First-principles data

With DFT-HSE06, we obtain for a neutral strontium self-interstitial in SrCu3Ge2 (space group P63/mmc, No. 194) (36-atom supercell, elemental reference states) (remark: doubtful: it includes the strain energy of another functional's geometry) an E_f of 2.7 eV.

Calculations on gadolinium monosilicide (GdSi) (space group Pnma, No. 62) with HLE17 yield a calculated energy band gap of 0.0 eV.

Calculations on Ir4Al (110) (space group I4/m, No. 87) (8.5-Å-thick slab) with r²SCAN+SOC yield a work function φ of 5.2 eV.

With DFT-PBEsol, we obtain for Co2Sb3 (space group R-3c, No. 167) a lowest optical phonon frequency at Γ (imaginary shown as negative) of 74.09 cm⁻¹.

With r²SCAN+rVV10, we obtain for an iron atom occupying a nickel lattice site in Ni2PTe2 (space group P63/mmc, No. 194) (1 in every 12 substituted) an electronic DOS in a window of about ±0.4 eV centered on the Fermi energy of 0.534 states/eV per atom.

Experiment gives Mg2C3 (Pnnm) a formation enthalpy of 79.5 kJ/mol (298 K). With DFT-PBEsol, we obtain for magnesium sesquicarbide (Mg2C3) (space group C2/m, No. 12) a heat of formation of 0.2 eV atom⁻¹.

With vdW-DF, we obtain for TaFeRhZn (110) (space group F-43m, No. 216) (8.5-Å-thick slab) a calculated energy band gap of 0.0 eV.

Calculations on a 2D form of Ca2HgBr6 (space group C2/m, No. 12) (number of layers: 4) with r²SCAN+D3(BJ) yield a VBM depth below vacuum of 7.4 eV.